DFT results

## R-3m Sb2Te3(0001) on Pnma SrH2(001)
r²SCAN+rVV10 with HSE06 band edges results
valence band offset (film relative to the substrate): 0.635 eV
conduction band offset (film relative to the substrate): -3.36 eV